Formula & Functional & Remark & E_f (vs. Ir(s), CH4(g), H2O(g), H2(g)) [eV] \\
\hline
Ir(CH2CHCH2)(CO)2 adsorbed on Ir(100) & RPBE//rev-vdW-DF2 & the same calculation in rev-vdW-DF2 missed its lab check & 5.50 \\